Calculated properties

Calculations on cubic GaN(111)A grown on trigonal SnS2(0001) with r2SCAN+rVV10 yield a work of separation of 1.19 J/m², a shortest distance across of 1.67 Å and an interface dipole of -0.445 eV.